DFT results

BiZnSrF (P4/nmm, tetragonal) was studied in vdW-DF3-opt1 (remark: doubtful: it includes the strain energy of another functional's geometry), where its formation enthalpy equals -1.76 eV atom⁻¹.